Calculated properties

compound & case & functional & remark & isotropic hf interaction constant a of ⁶⁹Ga [MHz] & axial hyperfine coupling constant b of ⁶⁹Ga (with A∥ = a + 2b) [MHz] \\
\hline
GaN (gallium nitride) & S$_{N}$-Cd$_{Ga}$ pair, charge +1, spin 1/2, about C1 symmetry, nucleus: Ga with 4 N at 1.93 to 1.95 Å, 1.95 Å from the atom with the most spin, the higher in isotropic coupling's size of 2 such & DD-PBE0 on HSE06 geometries & the isotropic part lacks core polarization & -79.9 & 2.03 \\